DFT results

Within r2SCAN+rVV10, a free-standing (-101) slab of monoclinic (P21/c) HfO2 with 8 cation layers (O → 2 F substitution, 3 per 35 Å² on each side) (remark: not checked against measurements) is found to have a mean bond length of F bound to 1 cation (at the surface) of 1.89 Å, a mean Bader charge of F bound to 1 cation (at the surface) of -0.67 e, a mean bond length of F bound to 2 cations (at the surface) of 2.12 Å, a mean Bader charge of F bound to 2 cations (at the surface) of -0.74 e, a mean bond length of O bound to 3 cations (at the surface) of 2.06 Å and a mean Bader charge of O bound to 3 cations (at the surface) of -1.27 e.

Within r2SCAN+rVV10, a free-standing (110) slab of monoclinic (P21/c) Hf0.5Zr0.5O2 with 8 cation layers (alternating Hf/Zr layers, 1 substitution(s) of 2 F for one O per 38 Å² cell on each side) (remark: not checked against measurements) is found to have a mean bond length of F bound to 1 cation (at the face with the higher vacuum level) of 1.92 Å, a mean Bader charge of F bound to 1 cation (at the face with the higher vacuum level) of -0.70 e, a mean bond length of F bound to 2 cations (at the face with the higher vacuum level) of 2.14 Å, a mean Bader charge of F bound to 2 cations (at the face with the higher vacuum level) of -0.77 e, a mean bond length of O bound to 3 cations (at the face with the higher vacuum level) of 2.10 Å and a mean Bader charge of O bound to 3 cations (at the face with the higher vacuum level) of -1.29 e.

Within r2SCAN+rVV10, a free-standing (-101) slab of monoclinic (P21/c) ZrO2 with 8 cation layers (3 HF(ads) per side per cell, cell area 35 Å²) (remark: not checked against measurements) is found to have a mean bond length of F bound to 1 cation (at the surface) of 1.99 Å, a mean Bader charge of F bound to 1 cation (at the surface) of -0.74 e, a mean bond length of F bound to 2 cations (at the surface) of 2.13 Å, a mean Bader charge of F bound to 2 cations (at the surface) of -0.76 e, a mean bond length of O bound to 3 cations (at the surface) of 2.10 Å and a mean Bader charge of O bound to 3 cations (at the surface) of -1.30 e.

a free-standing (112)-oriented anatase TiO2 film (I41/amd, 6 cation layers thick) (3 HF(ads) per side per cell, cell area 29 Å²) was studied in r2SCAN+rVV10 (remark: not checked against measurements), where its mean bond length of F bound to 1 cation (at the surface) equals 1.80 Å, its mean Bader charge of F bound to 1 cation (at the surface) equals -0.65 e, its mean bond length of F bound to 2 cations (at the surface) equals 2.00 Å, its mean Bader charge of F bound to 2 cations (at the surface) equals -0.71 e, its mean bond length of O bound to 3 cations (at the surface) equals 1.96 Å and its mean Bader charge of O bound to 3 cations (at the surface) equals -1.17 e.